Calculated properties

1. otherwise H-covered Si(001)-2×1 with rebonded SB steps, reaction SiH3CH3(g) → SiH2CH3* + H* (dissociative adsorption) at the two atoms of the upper terrace's last dimer (bare Si and bare Si), 4.73 nm² cell: HSE06-D3(BJ)//r²SCAN+rVV10 with a ωB97M-V cluster correction (remark: not checked against measurements) adsorption energy prior to reaction, negative for binding -0.40 eV, reaction energy ΔE, separated reactants → product -2.38 eV
2. α-cristobalite SiO2(101) with 4.9 Q3 silanols (single Si-OH) per nm², reaction O-SiMe3* + Hf(NEtMe)4 → O-Hf(NEtMe)3* + SiMe3(NEtMe) (inhibitor's displacement; following O-H* + SiMe3(NMe2) → O-SiMe3* + HNMe2; the grafted Si is bonded to one O of the surface), 1.63 nm² supercell: rev-vdW-DF2//r²SCAN+rVV10 (remark: not checked against measurements) adsorption energy prior to reaction, negative for binding -0.99 eV, E(separated products, best site found) − E(separated reactants) -0.92 eV
3. Si0.5Ge0.5(100)-(2×1), with one H on each dimer atom, etch step (*Si)2(*SiH)GeH + HF(g) → (*Si)(*SiH)GeHF + *SiH (HF breaking the Ge-Si back bond), Ge site with initial d(Ge–H) = 1.54 Å and d(Ge–Si) = 2.40, 2.41, 2.44 Å, 1.22 nm² supercell: HSE06-D3(BJ)//r²SCAN+rVV10 (remark: not checked against measurements; one random arrangement of the alloy) pre-reaction adsorption energy, negative for a bound state -0.19 eV, ΔE_rxn (separated reactants → product) 0.44 eV